First-principles data

With HSE06, we obtain for InGaAlP3 (P3m1) (under biaxial strain of +1% in the (0001) plane) a calculated bandgap energy of 1.90 eV.